Simulation summary

Q: What does HSE06 give for InGa3PAs2Sb (space group Pm) (remark: doubtful: it includes the strain energy of another functional's geometry)?
A: The formation energy referenced to the Pm phases of Ga4PAs2Sb and In4PAs2Sb is 45.76 meV per atom.